orthorhombic CaCsCuSe2 (Cmme, orthorhombic) was studied in PBEsol, where its one-third of the trace of the high-frequency dielectric tensor equals 4.600 and its static refractive index n(0) averaged over directions equals 2.145.
Within r2SCAN, orthorhombic CdHgS2 (Pmc2_1, orthorhombic) (remark: doubtful) is found to have a one-third of the trace of the high-frequency dielectric tensor of 7.076 and a static refractive index n(0) averaged over directions of 2.660.
Within r2SCAN, rhombohedral LaNaO6Sn2 (R3, rhombohedral) (remark: doubtful) is found to have a one-third of the trace of the high-frequency dielectric tensor of 4.123, a static refractive index n(0) averaged over directions of 2.030 and a birefringence Δn (ne − no) of -0.038.
Within r2SCAN+D3(BJ), Cs3RbN6I2 (P4) is found to have a one-third of the trace of the high-frequency dielectric tensor of 2.799, a static refractive index n(0) averaged over directions of 1.673 and a birefringence Δn (ne − no) of -0.106.
MgCd3S2Se2 (R3m) (at 3 GPa) was studied in r2SCAN+D3(BJ)-ATM, where its one-third of the trace of the high-frequency dielectric tensor equals 5.430 and its static refractive index n(0) averaged over directions equals 2.330.
Within r2SCAN, cubic AsCa4Na4P3 (P-43m, cubic) is found to have a one-third of the trace of the high-frequency dielectric tensor of 5.450, a static refractive index n(0) averaged over directions of 2.334 and a birefringence Δn (ne − no) of 0.000.
triclinic F2INbO4 (P1, triclinic) was studied in r2SCAN+D3(BJ), where its one-third of the trace of the high-frequency dielectric tensor equals 3.686 and its static refractive index n(0) averaged over directions equals 1.920.
Within PBEsol, tetragonal AgBa2CuF2Te2 (P-4m2, tetragonal) is found to have a one-third of the trace of the high-frequency dielectric tensor of 6.813 and a static refractive index n(0) averaged over directions of 2.610.
Within PBEsol, CsCd2BO3Cl2 (R32) is found to have a one-third of the trace of the high-frequency dielectric tensor of 2.582, a static refractive index n(0) averaged over directions of 1.607 and a birefringence Δn (ne − no) of -0.017.
PbGe3O8 (R-3) was studied in r2SCAN (remark: doubtful), where its one-third of the trace of the high-frequency dielectric tensor equals 6.197 and its static refractive index n(0) averaged over directions equals 2.489.
Within PBEsol, monoclinic AgAu2C6Na3 (C2/m, monoclinic) (remark: doubtful) is found to have a one-third of the trace of the high-frequency dielectric tensor of 4.846 and a static refractive index n(0) averaged over directions of 2.201.
Within PBEsol, BaSrCa2As2O (I4mm) (remark: doubtful) is found to have a one-third of the trace of the high-frequency dielectric tensor of 8.713 and a static refractive index n(0) averaged over directions of 2.952.
Within r2SCAN, tetragonal Cl5GaK2 (I4mm, tetragonal) is found to have a one-third of the trace of the high-frequency dielectric tensor of 2.496, a static refractive index n(0) averaged over directions of 1.580 and a birefringence Δn (ne − no) of -0.057.
orthorhombic BaPb3S4 (Cmmm, orthorhombic) (uniaxial strain ε = -1.6% along [010]) was studied in r2SCAN (remark: doubtful), where its one-third of the trace of the high-frequency dielectric tensor equals 9.970 and its static refractive index n(0) averaged over directions equals 3.158.
Within r2SCAN, trigonal CsK2Nb2O8Y (P-3m1, trigonal) is found to have a one-third of the trace of the high-frequency dielectric tensor of 3.090, a static refractive index n(0) averaged over directions of 1.758 and a birefringence Δn (ne − no) of 0.014.
Within r2SCAN+D3(BJ), monoclinic AcNa2S2Te2Y (P2/m, monoclinic) is found to have a one-third of the trace of the high-frequency dielectric tensor of 5.343 and a static refractive index n(0) averaged over directions of 2.312.
cubic FrAt (francium astatide) (Pm-3m, cubic) was studied in PBEsol, where its one-third of the trace of the high-frequency dielectric tensor equals 4.065, its static refractive index n(0) averaged over directions equals 2.016 and its birefringence Δn (ne − no) equals 0.000.
hexagonal CsICl2 (cesium dichloroiodide) (P6_3/mmc, hexagonal) was studied in PBEsol, where its one-third of the trace of the high-frequency dielectric tensor equals 2.491, its static refractive index n(0) averaged over directions equals 1.578 and its birefringence Δn (ne − no) equals 0.386. In the lab, CsICl2 (R-3m) shows a refractive index of 1.611 (at 589 nm, in the basal plane).
Within PBEsol, monoclinic BiCa2Mg2P2SbSr2 (Cm, monoclinic) (remark: doubtful) is found to have a one-third of the trace of the high-frequency dielectric tensor of 9.981 and a static refractive index n(0) averaged over directions of 3.159.
Within HLE16, trigonal CdMg4O6Zn (P-3m1, trigonal) is found to have a one-third of the trace of the high-frequency dielectric tensor of 3.309, a static refractive index n(0) averaged over directions of 1.819 and a birefringence Δn (ne − no) of 0.011.
Within PBEsol, hexagonal RbGe (rubidium germanide) (P-62m, hexagonal) (remark: doubtful) is found to have a one-third of the trace of the high-frequency dielectric tensor of 5.061 and a static refractive index n(0) averaged over directions of 2.250.
Within r2SCAN, Sr2TaNbO7 (Cm) is found to have a one-third of the trace of the high-frequency dielectric tensor of 3.155 and a static refractive index n(0) averaged over directions of 1.776.
orthorhombic Br3IRb4 (Cmmm, orthorhombic) was studied in r2SCAN, where its one-third of the trace of the high-frequency dielectric tensor equals 2.472 and its static refractive index n(0) averaged over directions equals 1.572.
orthorhombic CdSSeZn (Pmc2_1, orthorhombic) was studied in r2SCAN, where its one-third of the trace of the high-frequency dielectric tensor equals 5.879 and its static refractive index n(0) averaged over directions equals 2.425.